First-principles data

lanthanum orthoferrite (LaFeO3), (101) slab / r²SCAN / adsorption energy of OH -0.59 eV
NiGeP (P21/c), (20-1) surface, no spin / r²SCAN / work function 4.74 eV
Hf15PtC8N8 (P1), (10-1) slab / PBEsol / surface energy 2.41 J/m2
Sc6Fe8Ga2B32O (Cm), non-spin-polarized / r²SCAN / density 4.76 g/cm³ / cohesive energy 5.88 eV/atom / states at Fermi level 0.26 per eV per atom
NiZnGa (I4/mmm) / r2SCAN+rVV10 / formation energy -0.24 eV/atom
Zn2TaN3 (P31m) / HSE06 / volume 12.9 Å³/atom
ordered AlSb0.5P0.5 (I-42d) / a fit to the RPA's screening (on r2SCAN's bands) / inverse range of the screening 1.17 Å⁻¹
K2MgCl4 (I4/mmm) / r2SCAN+rVV10 / bulk modulus 27 GPa